Calculated properties

At the G0W0 with the Bethe-Salpeter equation (from r2SCAN) level, NaMg2PCl2 in P-3m1 (remark: estimated for the indirect exciton, with the direct one at 4.04 eV) shows a calculated G0W0+BSE optical gap of 3.82 eV.